First-principles data

When Cs$_{3}$Mg$_{2}$HgCl$_{9}$ [P-3m1] is calculated with r²SCAN+rVV10, the electron effective mass for density of states calculations is 0.40 m0, the effective density of states for electrons at room temperature is 6.5e+18 per cm³, the energy separation to the next conduction band is 3.71 eV, the hole eff. mass is 2.7 m0, the hole DOS mass m$_{dh}$ is 10 m0 and the VB effective density of states at room temperature is 8.2e+20 per cm³.
We ran r²SCAN+rVV10 on PbMgCdCl$_{6}$ [P-31c] and found that its electron effective mass for density of states calculations is 3.1 m0, its effective density of states for electrons at room temperature is 1.4e+20 per cm³, its energy separation to the next conduction band is 0.00 eV, its hole eff. mass is 1.2 m0, its hole DOS mass m$_{dh}$ is 2.0 m0 and its VB effective density of states at room temperature is 6.9e+19 per cm³.
We ran r²SCAN+U on V4O3F9 [P1] and found that its electron effective mass for density of states calculations is 4.2 m0, its effective density of states for electrons at room temperature is 2.2e+20 per cm³, its spacing of the two lowest conduction bands in the spin channel of the CBM is 0.27 eV, its exchange splitting between the conduction band minima of the two spin channels is 1.05 eV, its hole eff. mass is 5.8 m0 and its hole DOS mass m$_{dh}$ is 6.2 m0.
We ran r²SCAN+rVV10 on Rb$_{2}$Hg$_{2}$Te$_{2}$S [C2/m] and found that its electron effective mass for density of states calculations is 0.64 m0, its effective density of states for electrons at room temperature is 1.3e+19 per cm³, its energy separation to the next conduction band is 1.56 eV, its hole eff. mass is 0.71 m0, its hole DOS mass m$_{dh}$ is 1.5 m0 and its VB effective density of states at room temperature is 4.4e+19 per cm³.
When Cs2Hg2UBr6 [C2/m] is calculated with r²SCAN+rVV10, the electron effective mass for density of states calculations is 14 m0, the effective density of states for electrons at room temperature is 1.4e+21 per cm³, the spacing of the two lowest conduction bands in the spin channel of the CBM is 0.00 eV, the exchange splitting between the conduction band minima of the two spin channels is 0.85 eV, the hole eff. mass is 33 m0 and the hole DOS mass m$_{dh}$ is 9.6 m0.
We ran r2SCAN meta-GGA on Sr2CaF6 [Immm] and found that its electron effective mass for density of states calculations is 0.54 m0, its effective density of states for electrons at room temperature is 1e+19 per cm³, its energy separation to the next conduction band is 1.23 eV, its hole eff. mass is 3.4 m0, its hole DOS mass m$_{dh}$ is 6.9 m0 and its VB effective density of states at room temperature is 4.6e+20 per cm³.
We ran r²SCAN+rVV10 on SrLaAgSe$_{2}$S [Cmcm] and found that its electron effective mass for density of states calculations is 0.85 m0, its effective density of states for electrons at room temperature is 2e+19 per cm³, its energy separation to the next conduction band is 0.19 eV, its hole eff. mass is 1.2 m0, its hole DOS mass m$_{dh}$ is 1.3 m0 and its VB effective density of states at room temperature is 3.6e+19 per cm³.
We ran r2SCAN meta-GGA on Sr$_{2}$Ag(BO$_{3}$)$_{2}$ [C2/m] and found that its electron effective mass for density of states calculations is 8.0 m0, its effective density of states for electrons at room temperature is 5.7e+20 per cm³, its spacing of the two lowest conduction bands in the spin channel of the CBM is 3.62 eV, its hole eff. mass is 1.0 m0, its hole DOS mass m$_{dh}$ is 6.4 m0 and its VB effective density of states at room temperature is 4.1e+20 per cm³.
We ran r²SCAN+U on SrCr(PO$_{4}$)$_{2}$ [C2/m] and found that its electron effective mass for density of states calculations is 1.9 m0, its effective density of states for electrons at room temperature is 6.6e+19 per cm³, its spacing of the two lowest conduction bands in the spin channel of the CBM is 2.96 eV, its exchange splitting between the conduction band minima of the two spin channels is 2.31 eV, its hole eff. mass is 4.2 m0 and its hole DOS mass m$_{dh}$ is 5.2 m0.
When Rb$_{2}$PuF$_{7}$ [C2/c] is calculated with r2SCAN meta-GGA, the electron effective mass for density of states calculations is 15 m0, the effective density of states for electrons at room temperature is 1.4e+21 per cm³, the spacing of the two lowest conduction bands in the spin channel of the CBM is 0.00 eV, the exchange splitting between the conduction band minima of the two spin channels is 0.84 eV, the hole DOS mass m$_{dh}$ is 25 m0 and the VB effective density of states at room temperature is 3.2e+21 per cm³.
We ran r2SCAN meta-GGA on NbRuCuSn [F-43m] and found that its electron effective mass for density of states calculations is 0.87 m0, its effective density of states for electrons at room temperature is 2e+19 per cm³, its energy separation to the next conduction band is 0.36 eV, its hole eff. mass is 0.87 m0, its hole DOS mass m$_{dh}$ is 3.4 m0 and its VB effective density of states at room temperature is 1.6e+20 per cm³.
We ran r2SCAN meta-GGA on AgInF4 [P21/c] and found that its electron effective mass for density of states calculations is 0.47 m0, its effective density of states for electrons at room temperature is 8.1e+18 per cm³, its energy separation to the next conduction band is 4.28 eV, its hole eff. mass is 5.0 m0, its hole DOS mass m$_{dh}$ is 6.0 m0 and its VB effective density of states at room temperature is 3.7e+20 per cm³.